Within PBE+D3(BJ), a 2D form of SnPtS2Se2 (space group Pm) (2 layers) is found to have a reciprocal of the direction-averaged inverse hole effective mass of 0.460 m₀. Within PBE+D3(BJ), a 2D form of BiSbSeTe2 (space group P2/m) (3 layers) (remark: doubtful: the gap is so narrow that the bands may be inverted) is found to have a reciprocal of the direction-averaged inverse hole effective mass of 0.414 m₀. Within DFT-r2SCAN, PbSi5C6 (space group Cm) is found to have a reciprocal of the direction-averaged inverse hole effective mass of 0.685 m₀. ScCu2AlO4 (space group C2/m) was studied in DFT-PBEsol (remark: doubtful), where its reciprocal of the direction-averaged inverse hole effective mass equals 5.645 m₀. Sr3ZrHfSnO9 (space group Amm2) was studied in PW91 (remark: doubtful), where its reciprocal of the direction-averaged inverse hole effective mass equals 1.229 m₀. A 2D form of ordered InSe0.5S0.5 (space group R3m) (4 layers) was studied in DFT (LDA), where its reciprocal of the direction-averaged inverse hole effective mass equals 3.417 m₀. In3Ga3S2Se4 (space group Cm) was studied in PBE+D3(BJ), where its reciprocal of the direction-averaged inverse hole effective mass equals 0.196 m₀. the vanadium niobium oxide V3NbO10 (space group Amm2) was studied in RPBE (remark: doubtful), where its reciprocal of the direction-averaged inverse hole effective mass equals 1.999 m₀. Within PBE+D3(BJ), a sheet of monoclinic InSe (space group C2/m) (1 layer) is found to have a reciprocal of the direction-averaged inverse hole effective mass of 0.702 m₀. Within DFT-PBE, the scandium indium oxide ScInO3 (space group R32) (remark: doubtful) is found to have a reciprocal of the direction-averaged inverse hole effective mass of 1.529 m₀. A sheet of Zr2SnPtS8 (space group C2/m) (2 layers) was studied in DFT (LDA), where its reciprocal of the direction-averaged inverse hole effective mass equals 1.454 m₀. Within DFT (LDA), a 2D form of hafnium zirconium titanium sulfide Hf2ZrTiS8 (space group C2/m) (1 layer) is found to have a reciprocal of the direction-averaged inverse hole effective mass of 0.193 m₀. Within GLLB-SC, AsSbS3 (space group C2/m) is found to have a reciprocal of the direction-averaged inverse hole effective mass of 0.729 m₀. Within DFT-PBE, the strontium hafnium zirconium oxide Sr2HfZrO6 (space group C2/m) (remark: doubtful) is found to have a reciprocal of the direction-averaged inverse hole effective mass of 2.250 m₀. Within mBJ, the calcium magnesium nickel oxide CaMgNi4O8 (space group I-4) is found to have a reciprocal of the direction-averaged inverse hole effective mass of 2.096 m₀ and a maximum spin magnetic moment on a single atom of 1.072 μB. Within DFT (LDA), a sheet of SnGeSe2 (space group P21/m) (1 layer) is found to have a reciprocal of the direction-averaged inverse hole effective mass of 0.225 m₀.